| crystal | space group | theory | bulk modulus [GPa] |
|---|---|---|---|
| CoPS | P2<sub>1</sub>3 | PET-OMAD-S (machine-learned potential) | 160 |
| Ni<sub>3</sub>Zr<sub>3</sub>Ge<sub>2</sub>Si | P-62m | DFT (PBEsol) | 169 |
| BeCAs<sub>2</sub> | I-42d | PET-OMat-S (machine-learned potential) | 91 |
| AgLuSe<sub>2</sub> | P-42<sub>1</sub>m | r2SCAN meta-GGA | 66 |
| YZrGe | P4/nmm | MACE-MPA-0 (machine-learned potential) | 78 |
| CoSc<sub>3</sub>Hf<sub>3</sub>Sb<sub>2</sub> | P-62m | r2SCAN meta-GGA | 97 |
| AgNaSc<sub>2</sub>Te<sub>4</sub> | Ima2 | PET-MAD-S 1.6 (machine-learned potential) | 46 |
| C<sub>8</sub>H<sub>6</sub>CrS<sub>4</sub> | P-1 | rVV10 | 10 |